Calculated properties

formula	space group	system	theory	remark	result
NbCl5 + SiH2I2 → NbCl4I + SiH2ClI (gas-phase ligand exchange)	-	-	transition-state theory with Eckart tunneling on PW6B95-D3(BJ)//ωB97X-D3(BJ)	not checked against measurements	common logarithm of the high-pressure limiting rate coefficient in cm³ molecule⁻¹ s⁻¹ at 100 °C -23.2; common logarithm of the high-pressure limiting rate coefficient in cm³ molecule⁻¹ s⁻¹ at 200 °C -21.5; common logarithm of the high-pressure limiting rate coefficient in cm³ molecule⁻¹ s⁻¹ at 300 °C -20.4; common logarithm of the high-pressure limiting rate coefficient in cm³ molecule⁻¹ s⁻¹ at 400 °C -19.6
RbTe6	C2/c, #15	r2SCAN-relaxed structure, b < a < c	LAK + Boltzmann transport with a constant relaxation time	the same calculation in r2SCAN missed its lab check on Hall coefficients for a constant mean free path; without dispersion, so weakly bound layers or chains may lie too far apart; so anisotropic that a polycrystal's value can lie far from the mean; numerically unsure, as it hardly conducts in one direction	orientationally averaged weak-field ordinary Hall coefficient at 295 K 30.4 ×10⁻¹⁰ m³/C